Computed values

## methylated amorphous SiO2 with 2.8 Si-CH3/nm² and 1.4 OH/nm² (model of SiOCH), reaction C5H9O2* + H2 → tBuCOOH + H* at a full inhibitor layer of pivalic acid (bound by tBuCOOH + OH* → C5H9O2* + H2O; 0.7 per nm²), simulation cell cross-section 1.45 nm²
HSE06-D3(BJ)//r2SCAN+rVV10 results
remark: r2SCAN+rVV10 missed its lab check on layers' densities and losses; one patch of a glass that a learned potential made; the slab may have a lower form
Ea from the adsorbed state: 1.76 eV
ΔE‡ relative to the separated reactants: 1.65 eV
E(adsorbed products) − E(separated reactants): 0.70 eV
overall energy change of reaction from isolated reactants to isolated products: 1.12 eV
byproduct desorption energy, E_des: 0.41 eV

## Si0.5Ge0.5 (001) 2x1, clean, fully strained to Si, in-plane strain −2.0%, reaction Si2H6(g) → Si2H5* + H* (dissociative adsorption) at the two atoms of one dimer (bare Ge and bare Ge), periodic surface cell, 2.36 nm²
r2SCAN+rVV10 results
remark: this method missed its lab check on barriers; one random arrangement of the alloy
activation barrier from the adsorbed state: 0.50 eV
ΔETS with reactants at infinite separation as reference: -0.14 eV
ΔE‡_rev: 1.75 eV
ΔE‡_overall, largest rise from any state to a subsequent one: 0.50 eV

## Si(111), with one H on each top Si atom, etch step (*Si)GeHF2 + H2O(g) → *SiH + GeHF2(OH)(g) (H2O breaking the last Ge-Si back bond), 1.15 nm² cell
ωB97M-V//r2SCAN+rVV10 results
remark: r2SCAN+rVV10 missed its lab check on barriers
intrinsic activation energy (relative to the adsorbed reactant): 2.15 eV
saddle-point energy relative to the separated reactants: 1.86 eV
backward barrier from the adsorbed product state: 1.95 eV
overall barrier including desorption (largest rise from any state to a later one): 2.15 eV

## OH-terminated amorphous Ta2O5 (4.7 OH/nm²), reaction O-H* + TaCl5 → O-TaCl4* + HCl (first ligand exchange), periodic surface cell, 1.27 nm²
HSE06-D3(BJ)//r2SCAN+rVV10 results
remark: r2SCAN+rVV10 missed its lab check on barriers; one patch of a glass that a learned potential made; other bonds change too
activation barrier from the adsorbed state: 0.54 eV
ΔETS with reactants at infinite separation as reference: -2.23 eV
Ea,rev (from an intermediate): 0.11 eV
overall energy barrier including desorption (largest rise from any state to a later one): 1.02 eV